compound & space group & system & functional & remark & result \\
\hline
LaRh2In & Fm-3m & (331) surface & PBE & - & surface energy 0.9 J/m2 \\
PtAl3 & Pnma & - & r2SCAN & - & E$_{form}$ -0.7 eV per atom \\
O$_{3c}$ vacancy with Sc and Sr neighbors in HfO$_2$ under Δμ(O) = −1 eV & - & - & HSE06 & - & energy depth of the first captured electron 0.915 eV; lattice relaxation energy for the first electron 1.18 eV; E$_b$ 2.89 eV \\
MoTe$_2$ (dopant: Nb, doping density: 10^20.46/cm³, growth: 800 °C at anion share 0.6) & - & - & r²SCAN & an upper limit & common logarithm of the compensating charge per cubic centimetre 12 \\
SiC: 4H-SiC with 2 Cl and 1 H added, in charge state +2, structure 57a040 & - & - & r2SCAN & - & E − E$_{initial}$ -2.13 eV \\
SrPtBe & P63/mmc & - & r2SCAN & - & volume 21 Å³ per atom \\
hexagonal CuCaP (10$\bar{1}$1) surface & No. 194 & - & r²SCAN+rVV10 & - & surface energy 1.4 J/m2 \\
rhombohedral Al$_9$Sr$_5$ & No. 166 & - & r2SCAN & - & theoretical density 3.20 g/cm3; formation energy with respect to competing phases 0 meV atom⁻¹; E$_{coh}$ per atom 3.25 eV per atom; total density of states (TDOS) at E$_F$ 0.41 per eV per atom \\